Calculated properties

crystal & space group & case & measured & method & remark & result \\
\hline
hexagonal ordered Hf$_{0.5}$Zr$_{0.5}$As$_{0.5}$P$_{0.5}$ & P6$_{3}$mc, hexagonal & - & - & GGA-PBEsol & without LO-TO splitting & maximum zone-center phonon frequency (no LO-TO splitting) 389 cm-1 \\
Pb2Se3S & Fmm2 & - & - & GGA-PBEsol & without LO-TO splitting & maximum zone-center phonon frequency (no LO-TO splitting) 355 cm-1 \\
tetragonal TiSiC$_{2}$ & P$\bar{4}$m2, tetragonal & -1.5% uniaxial strain along [110] & - & PBEsol on HSE06 bands + SOC & doubtful & Tr(μ$_{h}$)/3 at T = 300 K 139.6 cm² V⁻¹ s⁻¹; mean transverse hole mobility μ$_{h}$ (⊥ loading axis, T = 300 K) 178.0 cm² V⁻¹ s⁻¹ \\
monoclinic cadmium tetraphosphide & P2$_{1}$/c, monoclinic & on the lattice of MgP4 & unstrained CdP4 (monoclinic, P21/c): band gap = 1.15 eV (polycrystal, thermal gap from electrical measurements, resistivity and Hall constant) & WC & doubtful: the gap is so narrow that the bands may be crossed or inverted & calculated direct gap E$_{g}$,dir 0.295 eV \\
rutile chromium dioxide & - & - & - & PBEsol+DMFT & not the ground state & maximum dynamically screened moment of a d shell in the paramagnetic state 1.924 Bohr magnetons; max. d-shell μ$_{inst}$ 2.362 Bohr magnetons \\
orthorhombic Ag$_{2}$GeTe$_{3}$ & Imm2, orthorhombic & - & - & r2SCAN meta-GGA & metallic, and in good metals electrons carry most of the heat; the lattice part leaves out scattering by electrons, so may be too high & lowest optical-branch frequency at the BZ center (negative for an imaginary mode) 22.39 cm-1; Tr(κ$_{L}$)/3 at 300 K 1.130 W/m-K; orientation-averaged phonon thermal conductivity at 300 K for isotopically pure material 1.138 W/m-K \\
W2Mo3C5 & P-6m2 & - & - & DFT-LDA & - & formation energy from the elements -0.23 eV/atom \\
orthorhombic YPt & Cmcm, orthorhombic & - & - & AM05 & - & calculated energy band gap 0.00 eV \\
trigonal Sc$_{3}$N$_{2}$ & P$\bar{3}$m1, trigonal & +1.5% biaxial strain in the (0001) plane & - & r2SCAN meta-GGA & without LO-TO splitting & maximum zone-center phonon frequency (no LO-TO splitting) 525 cm-1 \\
tetragonal ordered AlAs$_{0.2}$Sb$_{0.8}$ & I$\bar{4}$m2, tetragonal & - & - & GGA-PBEsol & - & hole eff. mass (directional harmonic avg.) 0.182 m_e; isotropic shear modulus μ (Hill approximation) 30.28 GPa; Hill Young's modulus E$_{H}$ 77.12 GPa; single-crystal elastic constant C11 103.1 GPa; single-crystal elastic constant C12 24.89 GPa \\
tetragonal Sr$_{2}$IrCoSi$_{2}$ & P$\bar{4}$m2, tetragonal & - & - & GGA-PBEsol & - & bulk modulus B$_{0}$ 40 GPa \\
cubic HfPd$_{3}$ & Pm$\bar{3}$m, cubic & - & - & GGA-PBEsol & - & D(E) averaged from about 0.2 eV below to about 0.2 eV above E$_{F}$ 0.235 states/eV per atom; average v$_{F}$ 3.099 10⁵ m/s; ħω_p (directional average) 2.498 eV; orientationally averaged ρλ figure of merit 53.37 10⁻¹⁶ Ω m² \\